{"compound": "one adsorbed Si atom on an Ir(110) substrate", "method": "transition-state theory on r2SCAN+rVV10 with PBEsol's prefactor", "remark": "this method missed its lab check on barriers; the program warned about an electronic state; the slab's magnetism may be an artefact", "single-path hopping rate in the most favorable direction at 25 °C [s⁻¹]": 1.1e+07, "single-path hopping rate in the most favorable direction at 100 °C [s⁻¹]": 1.4e+08, "single-path hopping rate in the most favorable direction at 250 °C [s⁻¹]": 2.3e+09, "single-path hopping rate in the most favorable direction at 400 °C [s⁻¹]": 1.1e+10}
{"compound": "Bi adatom on single-layer 1T-PtSe2", "method": "transition-state theory on rev-vdW-DF2 with r2SCAN+rVV10's prefactor", "remark": "the same calculation in r2SCAN+rVV10 missed its lab check on barriers; assumes that the spin changes freely along the path; only a scale, as the barrier is under 3 kT", "single-path hopping rate in the most favorable direction at 250 °C [s⁻¹]": 2e+11, "single-path hopping rate in the most favorable direction at 400 °C [s⁻¹]": 3.6e+11}
{"compound": "isolated Zn atom on TiN(111) capped with a complete layer of F on the lattice sites of the next N layer", "method": "transition-state theory on RPBE", "remark": "the same calculation in r2SCAN+rVV10 missed its lab check on barriers; a barrier under about 0.01 eV isn't resolved; an idealized termination; the prefactor is assumed, and may be tenfold off; only a scale, as the barrier is under 3 kT", "single-path hopping rate in the most favorable direction at 25 °C [s⁻¹]": 4.6e+12, "single-path hopping rate in the most favorable direction at 100 °C [s⁻¹]": 6.1e+12, "single-path hopping rate in the most favorable direction at 250 °C [s⁻¹]": 9.1e+12, "single-path hopping rate in the most favorable direction at 400 °C [s⁻¹]": 1.2e+13}
{"compound": "one adsorbed Os atom on an Pt(100) substrate", "method": "transition-state theory on PBEsol with r2SCAN+rVV10's prefactor", "remark": "the same calculation in r2SCAN+rVV10 missed its lab check on barriers; the adatom is metastable, as it's lower once it enters or rearranges the surface", "single-path hopping rate in the most favorable direction at 25 °C [s⁻¹]": 7.6e-17, "single-path hopping rate in the most favorable direction at 100 °C [s⁻¹]": 4.2e-11, "single-path hopping rate in the most favorable direction at 250 °C [s⁻¹]": 0.00014, "single-path hopping rate in the most favorable direction at 400 °C [s⁻¹]": 0.61}
{"compound": "a single Mo adatom on Ag(111) under 1.5% of biaxial tension", "method": "transition-state theory on PBEsol with r2SCAN+rVV10's prefactor", "remark": "not checked against measurements; only a scale, as the barrier is under 3 kT", "single-path hopping rate in the most favorable direction at 25 °C [s⁻¹]": 2.8e+11, "single-path hopping rate in the most favorable direction at 100 °C [s⁻¹]": 3.8e+11, "single-path hopping rate in the most favorable direction at 250 °C [s⁻¹]": 5.2e+11, "single-path hopping rate in the most favorable direction at 400 °C [s⁻¹]": 6.3e+11}
{"compound": "one adsorbed Pd atom on an Os(0001) substrate", "method": "transition-state theory on RPBE with r2SCAN+rVV10's prefactor", "remark": "the same calculation in r2SCAN+rVV10 missed its lab check on barriers; only a scale, as the barrier is under 3 kT", "single-path hopping rate in the most favorable direction at 400 °C [s⁻¹]": 1.1e+11}
{"compound": "single W adatom on Ir-substituted Ta(110) (Ir in 1/4 of the top layer)", "method": "transition-state theory on RPBE with r2SCAN+rVV10's prefactor", "remark": "not checked against measurements; the added element's arrangement is assumed", "single-path hopping rate in the most favorable direction at 25 °C [s⁻¹]": 8.4e-18, "single-path hopping rate in the most favorable direction at 100 °C [s⁻¹]": 7.9e-12, "single-path hopping rate in the most favorable direction at 250 °C [s⁻¹]": 5e-05, "single-path hopping rate in the most favorable direction at 400 °C [s⁻¹]": 0.30}
{"compound": "one Mn adatom on graphene stretched biaxially by 3%", "method": "transition-state theory on PBEsol with r2SCAN+rVV10's prefactor", "remark": "the same calculation in r2SCAN+rVV10 missed its lab check on barriers; a closer site of lower spin may have been missed; only a scale, as the barrier is under 3 kT", "single-path hopping rate in the most favorable direction at 250 °C [s⁻¹]": 1.9e+11, "single-path hopping rate in the most favorable direction at 400 °C [s⁻¹]": 3.5e+11}
{"compound": "Sb/RuAl(110) (single adatom, bare surface)", "method": "transition-state theory on rev-vdW-DF2", "remark": "the same calculation in r2SCAN+rVV10 missed its lab check on barriers", "single-path hopping rate in the most favorable direction at 25 °C [s⁻¹]": 9.7, "single-path hopping rate in the most favorable direction at 100 °C [s⁻¹]": 1900, "single-path hopping rate in the most favorable direction at 250 °C [s⁻¹]": 740000, "single-path hopping rate in the most favorable direction at 400 °C [s⁻¹]": 2.1e+07}
{"compound": "a single Y adatom on W(100)", "method": "transition-state theory on r2SCAN+rVV10", "remark": "this method missed its lab check on barriers; the program warned about an electronic state; the slab's magnetism may be an artefact", "single-path hopping rate in the most favorable direction at 25 °C [s⁻¹]": 2.3, "single-path hopping rate in the most favorable direction at 100 °C [s⁻¹]": 620, "single-path hopping rate in the most favorable direction at 250 °C [s⁻¹]": 370000, "single-path hopping rate in the most favorable direction at 400 °C [s⁻¹]": 1.3e+07}
{"compound": "a single V adatom on bare GaN(10-10)", "method": "transition-state theory on HSE06//r2SCAN+rVV10 with r2SCAN+rVV10's prefactor", "remark": "the same calculation in r2SCAN+rVV10 missed its lab check on barriers; the adatom is metastable, as it's lower once it enters or rearranges the surface; assumes that the spin changes freely along the path; functionals disagree on its spin", "single-path hopping rate in the most favorable direction at 25 °C [s⁻¹]": 8.2e+06, "single-path hopping rate in the most favorable direction at 100 °C [s⁻¹]": 1.3e+08, "single-path hopping rate in the most favorable direction at 250 °C [s⁻¹]": 3.2e+09, "single-path hopping rate in the most favorable direction at 400 °C [s⁻¹]": 1.9e+10}
{"compound": "single Ta adatom on 3% biaxially tensile-strained Ti(0001)", "method": "transition-state theory on PBEsol", "remark": "not checked against measurements; functionals disagree on its spin; the prefactor is assumed, and may be tenfold off", "single-path hopping rate in the most favorable direction at 25 °C [s⁻¹]": 2.5e+11}
{"compound": "one adsorbed S atom on an Zr(0001) substrate", "method": "transition-state theory on RPBE", "remark": "the same calculation in r2SCAN+rVV10 missed its lab check on barriers; the program warned about an electronic state; the slab's magnetism may be an artefact; the prefactor is assumed, and may be tenfold off; only a scale, as the barrier is under 3 kT", "single-path hopping rate in the most favorable direction at 400 °C [s⁻¹]": 7.5e+11}
{"compound": "one adsorbed Na atom on an Pd(111) substrate", "method": "transition-state theory on PBEsol", "remark": "the same calculation in r2SCAN+rVV10 missed its lab check on barriers; only a scale, as the barrier is under 3 kT", "single-path hopping rate in the most favorable direction at 25 °C [s⁻¹]": 6.2e+11, "single-path hopping rate in the most favorable direction at 100 °C [s⁻¹]": 7.1e+11, "single-path hopping rate in the most favorable direction at 250 °C [s⁻¹]": 8.5e+11, "single-path hopping rate in the most favorable direction at 400 °C [s⁻¹]": 9.3e+11}
{"compound": "Ni/RuO2(110) (single adatom, bare surface)", "method": "transition-state theory on rev-vdW-DF2", "remark": "the same calculation in r2SCAN+rVV10 missed its lab check on barriers", "single-path hopping rate in the most favorable direction at 25 °C [s⁻¹]": 2.6e+06, "single-path hopping rate in the most favorable direction at 100 °C [s⁻¹]": 4.7e+07, "single-path hopping rate in the most favorable direction at 250 °C [s⁻¹]": 1.2e+09, "single-path hopping rate in the most favorable direction at 400 °C [s⁻¹]": 7.7e+09}
{"compound": "Cl₁/h-BN monolayer (single adatom)", "method": "transition-state theory on PBEsol with r2SCAN+rVV10's prefactor", "remark": "the same calculation in r2SCAN+rVV10 missed its lab check on barriers", "single-path hopping rate in the most favorable direction at 25 °C [s⁻¹]": 7e+08, "single-path hopping rate in the most favorable direction at 100 °C [s⁻¹]": 3.8e+09, "single-path hopping rate in the most favorable direction at 250 °C [s⁻¹]": 2.6e+10, "single-path hopping rate in the most favorable direction at 400 °C [s⁻¹]": 7.5e+10}
{"compound": "one adsorbed Cr atom on an Cu(110) substrate", "method": "transition-state theory on PBEsol with r2SCAN+rVV10's prefactor", "remark": "the same calculation in r2SCAN+rVV10 missed its lab check on barriers", "single-path hopping rate in the most favorable direction at 25 °C [s⁻¹]": 1.6e+09, "single-path hopping rate in the most favorable direction at 100 °C [s⁻¹]": 6.7e+09, "single-path hopping rate in the most favorable direction at 250 °C [s⁻¹]": 3.4e+10, "single-path hopping rate in the most favorable direction at 400 °C [s⁻¹]": 8.5e+10}
{"compound": "a single Zn adatom on Hf(0001)", "method": "transition-state theory on RPBE with PBEsol's prefactor", "remark": "the same calculation in r2SCAN+rVV10 missed its lab check on barriers; the slab's magnetism may be an artefact; only a scale, as the barrier is under 3 kT", "single-path hopping rate in the most favorable direction at 400 °C [s⁻¹]": 1.7e+11}
{"compound": "a single Ir adatom on Au(100)", "method": "transition-state theory on r2SCAN+rVV10", "remark": "this method missed its lab check on barriers; the adatom is metastable, as it's lower once it enters or rearranges the surface; functionals disagree on its spin", "single-path hopping rate in the most favorable direction at 25 °C [s⁻¹]": 3.2e-12, "single-path hopping rate in the most favorable direction at 100 °C [s⁻¹]": 2.2e-07, "single-path hopping rate in the most favorable direction at 250 °C [s⁻¹]": 0.070, "single-path hopping rate in the most favorable direction at 400 °C [s⁻¹]": 79}
{"compound": "a single Ni adatom on monolayer MoSe2", "method": "transition-state theory on PBEsol with r2SCAN+rVV10's prefactor", "remark": "the same calculation in r2SCAN+rVV10 missed its lab check on barriers", "single-path hopping rate in the most favorable direction at 25 °C [s⁻¹]": 0.00031, "single-path hopping rate in the most favorable direction at 100 °C [s⁻¹]": 0.58, "single-path hopping rate in the most favorable direction at 250 °C [s⁻¹]": 3000, "single-path hopping rate in the most favorable direction at 400 °C [s⁻¹]": 350000}
{"compound": "Fe adatom on adsorbate-free, siloxane-terminated α-quartz SiO2(0001), single-adatom limit", "method": "transition-state theory on rev-vdW-DF2", "remark": "the same calculation in r2SCAN+rVV10 missed its lab check on barriers; the prefactor is assumed, and may be tenfold off; only a scale, as the barrier is under 3 kT", "single-path hopping rate in the most favorable direction at 25 °C [s⁻¹]": 4.8e+11, "single-path hopping rate in the most favorable direction at 100 °C [s⁻¹]": 1e+12, "single-path hopping rate in the most favorable direction at 250 °C [s⁻¹]": 2.5e+12, "single-path hopping rate in the most favorable direction at 400 °C [s⁻¹]": 4.5e+12}
{"compound": "one adsorbed Pd atom on an Al(100) substrate", "method": "transition-state theory on PBEsol with r2SCAN+rVV10's prefactor", "remark": "the same calculation in r2SCAN+rVV10 missed its lab check on barriers; the adatom is partly embedded, or the surface buckles under it", "single-path hopping rate in the most favorable direction at 25 °C [s⁻¹]": 1.5e-13, "single-path hopping rate in the most favorable direction at 100 °C [s⁻¹]": 2e-08, "single-path hopping rate in the most favorable direction at 250 °C [s⁻¹]": 0.014, "single-path hopping rate in the most favorable direction at 400 °C [s⁻¹]": 25}
{"compound": "Co adatom on pseudomorphic 2 ML Re/Ru(0001)", "method": "transition-state theory on r2SCAN+rVV10", "remark": "not checked against measurements; the added element's arrangement is assumed", "single-path hopping rate in the most favorable direction at 25 °C [s⁻¹]": 5.2e+09, "single-path hopping rate in the most favorable direction at 100 °C [s⁻¹]": 1.8e+10, "single-path hopping rate in the most favorable direction at 250 °C [s⁻¹]": 7.6e+10}
{"compound": "a single Ga adatom on bare AlN(10-10)", "method": "transition-state theory on rev-vdW-DF2 with r2SCAN+rVV10's prefactor", "remark": "the same calculation in r2SCAN+rVV10 missed its lab check on barriers; only a scale, as the barrier is under 3 kT", "single-path hopping rate in the most favorable direction at 400 °C [s⁻¹]": 1.5e+11}